DFT results

Within PET-OMAD-S+D3(BJ) (machine-learned potential), GaAlN2 in P3m1 (+1% biaxial strain in the (0001) plane) is found to have an energy relative to the unstrained structure of 2.870 meV per atom and a ⟨σ_∥⟩ (tension positive) of 4.228 GPa.